Calculated properties

Al$_4$CoRhRu$_2$(11$\bar{2}$0) surface (R3m, rhombohedral) (10.4 Å film) was studied in r2SCAN meta-GGA, where its calculated VBM–CBM gap equals 0.0 eV.
A two-dimensional crystal of SbSe$_2$ (C2/m, monoclinic) (2 layers) was studied in r2SCAN+D3(BJ), where its CBM depth below vacuum equals 4.1 eV.